W$_{4}$BS [I$\bar{4}$m2, no. 119] by AM05 → formation energy 0.4 eV/atom
YCo$_{5}$ [P6/mmm, no. 191] by AM05 → formation energy -0.1 eV/atom